crystal, symmetry, theory, remark, result
ordered Cd0.5Zn0.5SiO3, #146, DFT (PBE), doubtful, directionally averaged hole effective mass (harmonic mean) 2.149 m₀
ordered SnSe0.2Te0.8, #139, DFT (PBEsol), -, volume per atom 30.2 Å³/atom